Q: What does DD-PBE0 on HSE06 geometries give for the (Vac_{Ge}–F_{i}) defect complex in germanium-I (at the measured lattice, charge -1, spin 1, about Cs symmetry, nucleus: Ge with 4 Ge at 2.45 to 2.48 Å, 6.68 Å from the atom with the most spin, mean of 2 alike) (remark: the ground state is unsure; probably depends on the cell's size; the isotropic part lacks core polarization)?
A: The ⁷³Ge Fermi contact hyperfine interaction is -7.02 MHz and the anisotropic ⁷³Ge hyperfine coupling constant b (A∥ = a + 2b) is -0.48 MHz.

Task: estimate the r²SCAN on HSE06 geometries result for the Au_{Si} defect in zinc blende SiGe (an ordered alloy, charge +1, spin 1, about C1 symmetry, nucleus: Ge with 3 Si at 2.39 to 2.40 Å and 1 Au at 2.50 Å, 2.5 Å from the atom with the most spin) (remark: the ground state is unsure; the isotropic part lacks core polarization).
Answer: ⁷³Ge Fermi contact hyperfine interaction -18.0 MHz and anisotropic ⁷³Ge hyperfine coupling constant b (A∥ = a + 2b) -6.42 MHz

Task: estimate the r²SCAN on HSE06 geometries result for the (F_{O}–Y_{Ge}) defect complex in quartz-type germanium dioxide (charge +1, spin 1/2, about C1 symmetry, nucleus: Ge with 4 O at 1.73 to 1.74 Å, 3.6 Å from the atom with the most spin) (remark: the isotropic part lacks core polarization).
Answer: ⁷³Ge Fermi contact hyperfine interaction 0.94 MHz and anisotropic ⁷³Ge hyperfine coupling constant b (A∥ = a + 2b) -0.06 MHz